HSE06 (relaxed in HSE06) gives H at an interstitial site in amorphous Sn-Zn oxide (Sn:Zn = 1:1 at. ratio) (155-atom supercell, sample 2) (remark: a learned potential made the glass; the activation energy is too high, to judge by measurements on In-Ga-Zn oxides) a long-range migration barrier from the deepest site (charge +1) of 1.19 eV.